monoclinic Al3As2PO12 (C2, No. 5) was studied in DFT-PBE (remark: doubtful), where its hole effective mass (harmonic mean over directions) equals 8.371 mₑ.
monoclinic MgGeO3 (magnesium metagermanate) (C2/m, No. 12) was studied in RPBE, where its hole effective mass (harmonic mean over directions) equals 3.247 mₑ.